Task: estimate the r²SCAN+rVV10 result for La3P2Te (P-3m1).
Answer: lanthanum 5d occupation number per atom 2.0, lanthanum 4f occupation number per atom 0.2, centre of gravity of the occupied La 4f states with respect to the Fermi energy -2.31 eV, phosphorus 3p occupation number per atom 3.8, centre of gravity of the occupied P 3p states with respect to the Fermi energy -2.48 eV and tellurium 5s occupation number per atom 1.6

Task: estimate the r²SCAN+U shifted to the HSE06 gap result for Mg3Fe3(PO4)4 (P1).
Answer: long-wavelength limit of the optical refractive index n_∞ 1.62, ε_∞ 2.63, index of refraction n for 589 nm light 1.64, long-wavelength refractive-index anisotropy 0.027, birefringence Δn at 589 nm 0.029 and Abbe's number 58

Task: estimate the r²SCAN result for Ag3 Ba2 Ga4 Mg1 (#115).
Answer: NN Ag–Ga separation 2.70 Å, NN Mg–Ga separation 2.75 Å and NN Ba–Ag separation 3.55 Å

Task: estimate the r²SCAN+rVV10 shifted to the HSE06 gap result for C₆H₅CuN₄O₂S (#14).
Answer: principal index of refraction at λ = 589 nm with vibration direction 39° from c 1.83, n_b(589 nm) 2.03 and refractive index at 589 nm in a direction 21° from the a axis 2.58

Q: What does r²SCAN give for Al1 Au1 Ce1 (#62)?
A: The G-modulus is 30.6 GPa, the Young modulus is 81.0 GPa, the Poisson's ratio σ is 0.32, the volumetric mass density is 8.98 g/cm^3, the inverse volume compressibility is 76.0 GPa and the universal anisotropy index (5G_V/G_R + K_V/K_R − 6) is 0.62.

Task: estimate the r²SCAN+rVV10 result for P1 Sc1 Te1 (#59).
Answer: plasma frequency 5.14 eV, RMS Fermi velocity 8.19 ×10⁵ m/s, product of resistivity and mean free path 17.8 ×10⁻¹⁶ Ω m², lowest Drude plasma frequency 0.73 eV, maximum plasma frequency 6.51 eV and resistivity scaling figure of merit ρλ for the best axis 9.60 ×10⁻¹⁶ Ω m²

Task: estimate the r²SCAN+rVV10 result for Ce2 Se6 Tl3 Y1 (#12).
Answer: EFG V_zz (Y) 0.82 ×10²¹ V/m² and asymmetry parameter η of the Y EFG tensor 0.54

Q: What does r²SCAN give for Mg1 Mo1 O6 Ra2 (#225)?
A: The electron effective mass for density of states calculations is 2.6 m0, the effective density of states in the conduction band at 300 K is 1.1e+20 cm⁻³, the splitting between the lowest and second-lowest conduction bands is 0.74 eV, the effective hole mass is 2.9 m0, the density-of-states mass m_d* for holes is 13 m0 and the effective density of states in the valence band at 300 K is 1.2e+21 cm⁻³.